First-principles data

Task: estimate the dielectric-dependent range-separated hybrid r2SCAN result for O substituting for S in free-standing monolayer 1T-HfS₂.
Answer: most stable charge with Fermi level in mid gap 0.00 e and only stable charge 0.00 e

Task: estimate the dielectric-dependent range-separated hybrid r2SCAN result for interstitial vanadium inside the layer in free-standing monolayer 2H-WS2.
Answer: most stable charge with Fermi level in mid gap 0.00 e, highest stable charge 1 e and lowest stable charge -1 e

Q: What does rev-vdW-DF2 give for MoS₂ (2H, freestanding monolayer, 2% biaxial compression) with Cl in place of one S atom?
A: The most stable charge with Fermi level in mid gap is 1 e.

Q: What does dielectric-dependent range-separated hybrid r2SCAN give for Co adsorbed on free-standing single-layer 2H-MoSe₂?
A: The most stable charge with Fermi level in mid gap is 1 e, the highest stable charge is 1 e and the lowest stable charge is 0.00 e.

Q: What does dielectric-dependent range-separated hybrid r2SCAN give for Cl on an outer site of N in free-standing monolayer MoSi2N4?
A: The most stable charge with Fermi level in mid gap is 0.00 e, the highest stable charge is 2 e and the lowest stable charge is -1 e.

Q: What does HSE06 give for free-standing h-BN monolayer with an W adatom?
A: The most stable charge with Fermi level in mid gap is 0.00 e, the highest stable charge is 1 e and the lowest stable charge is -1 e.

Q: What does HSE06 give for an adatom of Cr on free-standing monolayer 2H-MoTe2?
A: The most stable charge with Fermi level in mid gap is 1 e, the highest stable charge is 1 e and the lowest stable charge is 0.00 e.

Task: estimate the HSE06 result for substitutional defect (NH₂)_Se in an unsupported 2H-WSe₂ monolayer (remark: a charge is only barely stable).
Answer: most stable charge with Fermi level in mid gap 1 e, highest stable charge 1 e and lowest stable charge -1 e

Q: What does HSE06 give for Au_ad on free-standing puckered single-layer GeSe?
A: The most stable charge with Fermi level in mid gap is 0.00 e, the highest stable charge is 1 e and the lowest stable charge is -1 e.